Computed values

Ti2AlN (P63/mmc), B trapped at a vacancy of N, B next to 6 Ti by PBEsol on rescaled r2SCAN geometries (remark: not checked against measurements) -> binding energy E_b between the vacancy and the B interstitial (zero-point vibrations omitted, positive if binding is favourable) 2.93 eV, B–vacancy binding energy (relative to interstitial B, positive for attraction, with r2SCAN ZPE correction) 2.88 eV
PtAl2 (Fm-3m), B trapped at a vacancy of Al, B next to 3 Pt and 3 Al by r2SCAN (remark: not checked against measurements; the lowest interstitial has a host atom off its site, which may take a high barrier to reach; in the undisturbed crystal it would dissolve less, bind to vacancies much more strongly and perhaps move faster) -> binding energy E_b between the vacancy and the B interstitial (zero-point vibrations omitted, positive if binding is favourable) 1.06 eV, ZPE-corrected binding energy of interstitial boron to the vacancy (positive for attraction) 1.07 eV